Simulation summary

Q: What does r2SCAN give for O-site Te (Te_O) in α-aluminium oxide in R3̄c (M_tot = 1 μ_B at q = +3, M_tot = 0 μ_B at q = +2, metastable state at q = +2) (remark: one charge is never the lowest (negative U); such values missed their lab check)?
A: The E_rel (q = +3, from the q = +2 geometry) is 1.45 eV, the SHR in charge state +3, from the geometry of charge state +2 is 35, the accepting-mode phonon energy ħΩ for charge state +3, along the +3/+2 configuration coordinate is 33 meV, the E_rel (q = +2, from the q = +3 geometry) is 1.48 eV, the SHR in charge state +2, from the geometry of charge state +3 is 40 and the accepting-mode phonon energy ħΩ for charge state +2, along the +3/+2 configuration coordinate is 30 meV.

Task: estimate the RPBE//rev-vdW-DF2 result for HI* decomposition into H* + I* on aluminum/cobalt-terminated CoAl(110) with 3.3 I per nm² already adsorbed (in-plane cell area 0.91 nm²) (remark: not checked against measurements).
Answer: ΔE of reaction with adsorbates at infinite separation -2.38 eV

Q: What does RPBE//rev-vdW-DF2 give for the reaction Mo(C6H6)(CO)3* → Mo(C6H6)(CO)2* + CO* on Mo(110) precovered with 9.1 CO per nm² (1.75 nm² cell) (remark: the barrier may be too high, as the path starts above the reactants' lowest state; any barrier to entering the layer is left out)?
A: The ETS − E(gas-phase reactant) is 0.90 eV.

Q: What does r2SCAN with semicore states give for an O atom (bonded to 3 In and 1 Zn at 2.10 to 2.20 Å) in amorphous In-Zn oxide (In:Zn = 2:1) (defect-free, quenched sample 6) (remark: such values missed their lab check; a learned potential made the glass)?
A: The ¹⁷O quadrupole coupling constant (C_Q) is -2.14 MHz.

Q: What does r2SCAN+rVV10 give for the band of the C-H stretch of CH3 bonded to N (mixed with the symmetric C-H stretch of CH3 bonded to N; the lower in wavenumber of 2 such; one mode per cell) at the reacting site after the step Zr-O-H* + Hf(NMe2)4 → Zr-O-Hf(NMe2)3* + HNMe2 (earlier: ZrCl4 binds at O-H and loses Cl as HCl, then H2O replaces the grafted group's Cl with OH, releasing HCl (three times)) on Q³ α-cristobalite SiO₂(101) surface (4.9 SiOH nm⁻²) (in-plane cell area of 1.6 nm²) (remark: the product may have lower forms)?
A: The mean bond distance of the stretching bonds is 1.103 Å, the Cartesian interatomic force constant along the bond is 26.9 eV/Å² and the relative weight of the specified vibration in the band is 73 %.

Task: estimate the r2SCAN ΔSCF on r2SCAN+rVV10 geometries result for a surface O atom (bonded to 2 La, and to C of the adsorbate; 1.6 Å above the adsorbate-free surface's top heavy atom) beside reacted hexafluorobutadiene (split into 3 × F (on La) and C4F3 (on La and O)) on bare hexagonal La2O3(0001) (coverage 0.83 per nm²) (remark: its lab check passed, but had no case like this; other products may be lower; a little less sure, as it converged slowly).
Answer: O 1s BE (vs. E_vac of the adsorbate-free surface, one-point calibration to experiment) 537.75 eV

Task: estimate the r2SCAN+rVV10 result for HfO₂, tetragonal, S.G. P42/nmc, cation sites 6.25% Si and 6.25% Ce (σ = 0, single SQS configuration, Hf₂₈Si₂Ce₂O₆₄) (remark: this method missed its lab check; the tetragonal cell is distorted, and is tetragonal only on average).
Answer: ΔE relative to the polar Pca2_1 phase -58.6 meV per formula unit

Task: estimate the HSE06 result for N on O's site in amorphous InGaZnO4 (cooled at 270 K/ps) (mean over sites) (remark: a learned potential made the glass; not checked against measurements, and a related check on crystals missed; a single hole may be bound too weakly).
Answer: effective correlation energy U -0.16 eV